DFT results

We ran r²SCAN + transition-state theory with a kT/h prefactor on an O vacancy near the interface of Al2O3 on Al0.25Ga0.75N(0001) (1.1 Å into the amorphous Al2O3 from interface 1, the Ga face, (0001), of Al0.25Ga0.75N against Al2O3, total charge +1, reaction: H in the O vacancy → the vacancy + H on a nearby anion) (remark: one path at one site in one model; not checked against measurements) and found that its lg(k_f/s⁻¹), ZPE-corrected, at 125 °C is -18.6 and its lg(k_f/s⁻¹), ZPE-corrected, at 400 °C is -5.5. When wurtzite AlN with Sc on 8.33% of the cation sites ((0001) film at -3% biaxial strain, one quasi-random Al44Sc4N48 cell) is calculated with r²SCAN+rVV10 (remark: not checked against measurements), the c-axis longitudinal acoustic velocity with piezoelectric stiffening is 11.20 km s⁻¹. We ran r²SCAN+rVV10 on initially bare amorphous Al2O3, after replacing 5.4 O per nm² by 2 Cl each (1.11 nm² cell) (remark: a rebuilt layer, which a real surface needn't reach; one patch of a glass that a learned potential made) and found that its avg. Bader partial charge prior to modification, surface Al binding 1 added Cl is 2.57 e, its q_Al from Bader analysis, averaged over surface Al with 1 bonded added Cl, after modification is 2.56 e, its mean Al–O back-bond length before modification, for back bonds that stay intact, surface Al bonded to 1 of the added Cl is 1.798 Å and its mean interatomic distance along intact Al–O back bonds in the modified surface, for surface Al binding 1 added Cl is 1.818 Å. When an isolated [2-1-10] wire in vacuum, 1.53 nm in diameter, of hexagonal Os (osmium) (P6_3/mmc, hexagonal) (36 atoms per unit cell, T = 300 K, transport along the wire axis) is calculated with r2SCAN (remark: not checked against measurements), the ballistic conductance at E − E_F = -0.2 eV is 32.6 G₀, the ballistic conductance at E − E_F = -0.1 eV is 33.9 G₀, the ballistic conductance at E − E_F = +0.1 eV is 32.6 G₀ and the ballistic conductance at E − E_F = +0.2 eV is 29.2 G₀. When (Mg, Zr)-codoped w-GaN with Mg on 16.7% and Zr on 16.7% of cation sites (fully relaxed, one Ga32Mg8Zr8N48 SQS, uniform switching through the layered hexagonal (P6_3/mmc) structure) is calculated with r²SCAN+rVV10, the volume per cation site at the transition state is 23.44 Å3, the axial ratio c/a at the transition state is 1.340 and the computed bandgap (at the transition state) is 1.68 eV. When the reaction NH3(g) → NH2* + H* (dissociative adsorption; NH2 goes to the Si atom and H to the C atom) at an atom of a step's edge and a top atom bonded to it (bare C and bare Si) on otherwise H-terminated 4H-SiC(0001) with bilayer steps (cell cross-section 2.62 nm² parallel to the surface) is calculated with r²SCAN+rVV10 (remark: not checked against measurements), the E_ads of the unreacted molecule (negative = bound) is -1.87 eV and the reaction energy ΔE, separated reactants → product is -3.56 eV. When RP-structured Sr4Hf3O10 (SG P21/c, σ_ij = 0) is calculated with PBEsol (remark: not checked against measurements; the Ruddlesden-Popper cell can't hold tilts that may lower it), the softest optical mode frequency at Γ (34 atoms per cell, LO-TO splitting not included) is 58 cm-1 and the highest optic-mode wavenumber at the Brillouin-zone centre (cell of 34 atoms, LO–TO splitting omitted) is 805 cm-1. We ran transition-state theory on rev-vdW-DF2//r²SCAN+rVV10 on the etch step (*Si)(*SiH)SiF2 + HF(g) + H2O(g) → (*Si)SiF3 + *SiH2 + H2O(g) (HF breaking the Si-Si chain bond, with H2O as the proton's relay; once the site has reacted with 1 HF) on Si(110) surface with each topmost Si atom bonded to one H atom (computational cell spanning 1.25 nm² in the surface plane) (remark: r2SCAN+rVV10 missed its lab check on barriers; a lower path may exist) and found that its log10 of the rate constant in s⁻¹ for passage from the adsorbed state through the TS at 25 °C is -8.5, its log10 of the rate constant in s⁻¹ for passage from the adsorbed state through the TS at 250 °C is -0.2 and its log10 of the rate constant in s⁻¹ for passage from the adsorbed state through the TS at 600 °C is 4.1. When one NO molecule in Si32P4O74 supercell representing PSG with Si/P = 8 (static geometry at the minimum-energy site of one simulation cell, centre 3.29 Å from the closest atom of the guest-free glass, closest contact O···O = 3.08 Å) is calculated with r²SCAN+rVV10 (remark: the glass is a bond-switching model; the search can miss sites where the gas takes an electron or reacts), the highest harmonic frequency from the guest-only partial Hessian is 1990 cm-1, the guest harm. vib. freq. (2nd highest, glass fixed) is 90 cm-1, the harmonic wavenumber ν̃ of the 3rd highest guest mode in a rigid glass matrix is 80 cm-1, the rigid-host harmonic frequency ω of guest mode 4 (in descending order of frequency) is 60 cm-1, the rigid-host harmonic frequency ω of guest mode 5 (in descending order of frequency) is 60 cm-1 and the rigid-host harmonic frequency ω of guest mode 6 (in descending order of frequency) is 50 cm-1. We ran r2SCAN on a Si vacancy near the interface of SiO2 on Si(001) under 1.5% biaxial compression (2.1 Å into the Si from interface 1, Si coordination 4) (remark: one site in one model; the same calculation in HSE06 missed its lab check) and found that its +1/0 trap level above the silicon valence band edge is 0.17 eV and its 0/-1 trap level above the silicon valence band edge is 0.26 eV. When TiO2 in the rutile structure with Hf occupying 1 of the Ti sites in 8 formula units ((110) film clamped to the lattice of RuO2, space group P1, the ideal rutile cell's axes a ≤ b, single domain at 0 K and fixed strain) is calculated with PBEsol (remark: the same calculation in r2SCAN+rVV10 missed its lab check; functionals disagree on how polar it is; for one orientation of the dopants; the cell is polar, so this may be a frozen ferroelectric's response; undoped rutile TiO2 comes out much too soft), the minimum principal static relative permittivity is 182, the intermediate principal static dielectric constant is 274 and the largest eigenvalue of the static dielectric tensor is 477. We ran PBE0-D3(BJ)//ωB97X-D3(BJ) on the gas-phase dissociative ionization e⁻ + LiMe → Li + CH3⁺ + 2 e⁻ (remark: not checked against measurements) and found that its thermochemical threshold E_th(0 K) is 11.83 eV.